DFT results

HCO adsorbed on Ir(211) precovered with 1.6 (EtCp) per nm² (1.82 nm² cell) was studied in rev-vdW-DF2, where its shortest bond from adsorbate C to surface Ir equals 1.93 Å, its shortest bond from adsorbate O to surface Ir equals 2.12 Å, its C-H bond length within the adsorbate equals 1.11 Å and its C-O bond length within the adsorbate equals 1.28 Å.